Crystal; Symmetry; System; Method; Result
GaN; -; complex formed by cadmium at the gallium position and scandium at the gallium position (CdGa–ScGa), q = 0, S = 1/2, approximate Cs symmetry; r2SCAN on HSE06 geometries; "spin population summed over all Cd atoms 0.04 electrons; spin population summed over all Ga atoms -0.03 electrons; spin population summed over all N atoms 0.99 electrons; spin population summed over all Sc atoms 0.01 electrons"
beta-Si₃N₄; P6₃/m; cadmium at the silicon position (CdSi), q = -1, S = 1/2, approximate Cs symmetry; r2SCAN on HSE06 geometries; "spin population summed over all Cd atoms 0.01 electrons; spin population summed over all N atoms 0.99 electrons; spin population summed over all Si atoms 0.01 electrons"